compound	case	theory	remark	energy difference from the polar Pca2_1 phase, E − E(Pca2_1) [meV per formula unit]
tetragonal (P42/nmc) HfO2 with Sc on 6.25% of the cation sites and F on 3.12% of the anion sites	stress-free, one quasi-random Hf30Sc2O62F2 cell	DFT-PBEsol	the same calculation in r2SCAN+rVV10 missed its lab check	72.0
monoclinic (P21/c) HfO2 with Fe on 18.8% of the cation sites and compensating vacancies on 4.69% of the O sites	stress-free, one quasi-random Hf26Fe6O61 cell	DFT-PBEsol	not checked against measurements	-67.7
tetragonal (P42/nmc) Hf0.5Zr0.5O2 with Er on 18.8% of the cation sites and compensating vacancies on 4.69% of the O sites	stress-free, one quasi-random Hf13Zr13Er6O61 cell	DFT (LDA)	the same calculation in r2SCAN+rVV10 missed its lab check; the polar phase is strongly distorted; a more distorted form of the stress-free polar phase is lower; the tetragonal cell is distorted, and is tetragonal only on average; nearer to cubic than to tetragonal	-80.5
antipolar Pbca-Hf0.5Zr0.5O2 with 6.25% of the host cations replaced by dysprosium and 1.56% of the oxygen sites left vacant to compensate	relaxed lattice parameters and positions (zero stress), one Hf15Zr15Dy2O63 SQS, no configurational averaging	DFT-r2SCAN	not checked against measurements	-9.2
tetragonal (P42/nmc) HfO2 doped with Ta on 12.5% of the cation sites and charge-compensating vacancies on 3.12% of the cation sites	relaxed lattice parameters and positions (zero stress), one Hf27Ta4O64 SQS, no configurational averaging	DFT-r2SCAN	the same calculation in r2SCAN+rVV10 missed its lab check; the tetragonal cell is distorted, and is tetragonal only on average	44.9
tetragonal (P42/nmc) HfO2 with Mo on 6.25% of the cation sites and compensating vacancies on 3.12% of the cation sites	stress-free, one quasi-random Hf29Mo2O64 cell	DFT-r2SCAN	the same calculation in r2SCAN+rVV10 missed its lab check; the tetragonal cell is distorted, and is tetragonal only on average	24.5
monoclinic (P21/c) Hf0.5Zr0.5O2 where Gd and Si occupy 6.25% and 3.12% of the cation sites and compensating vacancies occupy 1.56% of the O sites	relaxed lattice parameters and positions (zero stress), one Zr15Hf14Gd2SiO63 SQS, no configurational averaging	HSE06 on r²SCAN+rVV10 geometries	not checked against measurements	-54.5
monoclinic (P21/c) ZrO2 where Al and Gd occupy 3.12% and 3.12% of the cation sites and compensating vacancies occupy 1.56% of the O sites	relaxed lattice parameters and positions (zero stress), one Zr30AlGdO63 SQS, no configurational averaging	HSE06 on r²SCAN+rVV10 geometries	not checked against measurements	-53.4
antipolar orthorhombic (Pbca) HfO2 with Y on 12.5% of the cation sites, Ce on 6.25% of the cation sites and compensating vacancies on 3.12% of the O sites	stress-free, one quasi-random Hf26Y4Ce2O62 cell	DFT-r2SCAN	not checked against measurements; the polar phase is strongly distorted	-3.5
tetragonal (P42/nmc) ZrO2 with La on 3.12% of the cation sites and Nb on 3.12% of the cation sites	stress-free, one quasi-random Zr30LaNbO64 cell	DFT-PBEsol	the same calculation in r2SCAN+rVV10 missed its lab check	18.7
Sc/Ta co-doped tetragonal Hf0.5Zr0.5O2 (P42/nmc) with 6.25% Sc and 6.25% Ta on the cation sites	relaxed lattice parameters and positions (zero stress), one Hf14Zr14Sc2Ta2O64 SQS, no configurational averaging	DFT-PBEsol	the same calculation in r2SCAN+rVV10 missed its lab check	52.1
antipolar Pbca-ZrO2 with 6.25% of the host cations replaced by indium and 1.56% of the oxygen sites left vacant to compensate	relaxed lattice parameters and positions (zero stress), one Zr30In2O63 SQS, no configurational averaging	HSE06 on r²SCAN+rVV10 geometries	not checked against measurements	-4.3
non-polar orthorhombic (Pbcn) Hf0.5Zr0.5O2 with La on 12.5% of the cation sites and F on 6.25% of the anion sites	stress-free, one quasi-random Hf14Zr14La4O60F4 cell	DFT-r2SCAN	not checked against measurements	27.5
tetragonal (P42/nmc) HfO2 co-doped with Al on 3.12% and Gd on 3.12% of the cation sites, with compensating vacancies on 1.56% of the O sites	relaxed lattice parameters and positions (zero stress), one Hf30AlGdO63 SQS, no configurational averaging	DFT (LDA)	the same calculation in r2SCAN+rVV10 missed its lab check; the tetragonal cell is distorted, and is tetragonal only on average	14.1
Nd-substituted m-phase Hf0.5Zr0.5O2 (P21/c) with a Nd cation fraction of 12.5% and a compensating O-vacancy fraction of 3.12%	relaxed lattice parameters and positions (zero stress), one Hf14Zr14Nd4O62 SQS, no configurational averaging	DFT (LDA)	not checked against measurements	-8.5
Ga,Nb co-doped antipolar orthorhombic Pbca ZrO2 with 3.12% Ga and 3.12% Nb on the cation sites	relaxed lattice parameters and positions (zero stress), one Zr30GaNbO64 SQS, no configurational averaging	r²SCAN+rVV10	not checked against measurements	-9.0
HfO2 in the tetragonal P42/nmc structure with Al replacing 12.5% of the cations, charge-balanced by vacancies on 3.12% of the O sites	relaxed lattice parameters and positions (zero stress), one Hf28Al4O62 SQS, no configurational averaging	HSE06 on r²SCAN+rVV10 geometries	the same calculation in r2SCAN+rVV10 missed its lab check; a more distorted form of the stress-free polar phase is lower; the tetragonal cell is distorted, and is tetragonal only on average	-52.6
HfO2 (Pbcn, SG 60) with lead at 9.38% of cation sites, charge neutrality being kept by oxygen vacancies at 4.69% of oxygen sites	relaxed lattice parameters and positions (zero stress), one Hf29Pb3O61 SQS, no configurational averaging	DFT-PBEsol	not checked against measurements	68.6
HfO2 (Pbcn, SG 60) with manganese at 3.12% of cation sites, charge neutrality being kept by oxygen vacancies at 1.56% of oxygen sites	relaxed lattice parameters and positions (zero stress), one Hf31MnO63 SQS, no configurational averaging	DFT (LDA)	not checked against measurements	132.7
monoclinic (P21/c) Hf0.5Zr0.5O2 with Sc on 12.5% of the cation sites and Nb on 12.5% of the cation sites	stress-free, one quasi-random Hf12Zr12Sc4Nb4O64 cell	HSE06 on r²SCAN+rVV10 geometries	not checked against measurements	-64.9
B-substituted m-phase Hf0.5Zr0.5O2 (P21/c) with a B cation fraction of 6.25% and a compensating O-vacancy fraction of 1.56%	relaxed lattice parameters and positions (zero stress), one Hf15Zr15B2O63 SQS, no configurational averaging	DFT-PBEsol	not checked against measurements	-56.2
antipolar orthorhombic (Pbca) HfO2 with Zr on 25% of the cation sites, with the dopants filling adjacent cation planes in turn, normal to the polar phase's c axis	Hf24Zr8O64 periodic cell, no epitaxial constraint, relaxed lattice	DFT-PBEsol	not checked against measurements	-15.3
Mn-substituted m-phase Hf0.5Zr0.5O2 (P21/c) with a Mn cation fraction of 3.12% and a compensating O-vacancy fraction of 1.56%	relaxed lattice parameters and positions (zero stress), one Zr16Hf15MnO63 SQS, no configurational averaging	DFT (LDA)	not checked against measurements	-41.6
antipolar Pbca polymorph of ZrO2 co-substituted with gadolinium (6.25% of metal sites) and germanium (3.12% of metal sites) and compensated by oxygen vacancies (1.56% of oxygen sites)	relaxed lattice parameters and positions (zero stress), one Zr29Gd2GeO63 SQS, no configurational averaging	DFT-r2SCAN	not checked against measurements	-2.9
In-substituted m-phase HfO2 (P21/c) with an In cation fraction of 6.25% and a compensating O-vacancy fraction of 1.56%	relaxed lattice parameters and positions (zero stress), one Hf30In2O63 SQS, no configurational averaging	HSE06 on r²SCAN+rVV10 geometries	not checked against measurements	-67.6
tetragonal P42/nmc ZrO2 co-doped with Al on 6.25% of cation sites and F on 3.12% of anion sites	relaxed lattice parameters and positions (zero stress), one Zr30Al2O62F2 SQS, no configurational averaging	DFT (LDA)	the same calculation in r2SCAN+rVV10 missed its lab check	-9.5
monoclinic (P21/c) Hf0.5Zr0.5O2 where La and Sc occupy 6.25% and 6.25% of the cation sites and compensating vacancies occupy 3.12% of the O sites	relaxed lattice parameters and positions (zero stress), one Hf14Zr14La2Sc2O62 SQS, no configurational averaging	HSE06 on r²SCAN+rVV10 geometries	not checked against measurements; the polar phase is strongly distorted	-38.0
antipolar Pbca-HfO2 with 6.25% of the host cations replaced by samarium and 1.56% of the oxygen sites left vacant to compensate	relaxed lattice parameters and positions (zero stress), one Hf30Sm2O63 SQS, no configurational averaging	HSE06 on r²SCAN+rVV10 geometries	not checked against measurements	-10.0
Gd/Nb co-doped tetragonal HfO2 (P42/nmc) with 3.12% Gd and 3.12% Nb on the cation sites	relaxed lattice parameters and positions (zero stress), one Hf30GdNbO64 SQS, no configurational averaging	DFT (LDA)	the same calculation in r2SCAN+rVV10 missed its lab check	56.9
ZrO2 in the tetragonal P42/nmc structure with Co replacing 9.38% of the cations, charge-balanced by vacancies on 4.69% of the O sites	relaxed lattice parameters and positions (zero stress), one Zr29Co3O61 SQS, no configurational averaging	HSE06 on r²SCAN+rVV10 geometries	the same calculation in r2SCAN+rVV10 missed its lab check	-33.3
Pbca ZrO2 with 6.25% La cation-site substitution, 1.56% compensating O-site vacancies and 1.56% uncompensated O-site vacancies	relaxed lattice parameters and positions (zero stress), one Zr30La2O62 SQS, no configurational averaging	r²SCAN+rVV10	not checked against measurements	-8.6
tetragonal (P42/nmc) Hf0.5Zr0.5O2 co-doped with La on 3.12% and Sc on 3.12% of the cation sites, with compensating vacancies on 1.56% of the O sites	relaxed lattice parameters and positions (zero stress), one Hf15Zr15LaScO63 SQS, no configurational averaging	DFT-PBEsol	the same calculation in r2SCAN+rVV10 missed its lab check; the tetragonal cell is distorted, and is tetragonal only on average	20.8